Compound; Case; Functional; Remark; ΔBE(Zn 2p) relative to the Zn mean in the defect-free film [eV]
amorphous InGaZnO4 (cooled at 3 K/ps); "Zn atom (neighbours O at 1.93, 1.99 and 2.00 Å; H at 1.66 Å; nearest metal Zn at 2.58 Å; 1.66 Å from the defect) at an O vacancy holding one H (charge -1; as H on metal; the missing O was bonded to 1 In, 1 Ga and 1 Zn; nearest metals In at 1.7 Å, Ga at 1.8 Å, Zn at 2.1 Å, Zn at 2.8 Å and Ga at 3.1 Å)"; HSE06 ΔSCF on r2SCAN geometries; "not checked against measurements; a learned potential made the glass; metals trap two of the electrons, and in HSE06 such forms are almost never as stable as charge +1; without the cell's charged background, about 0.2 eV higher per unit of positive charge"; 0.00